Calculated properties

## H at the Σ3 (111)[1-10] STGB of Mo (bcc), interstitial dopant, areal concentration 2.91×10¹⁸ m⁻²
DFT-r2SCAN results
closest H-Mo approach: 2.02 Å
net Bader charge of the H solute atom: -0.45 e
Δδ_n (normal expansion, relative to clean GB): 0.06 Å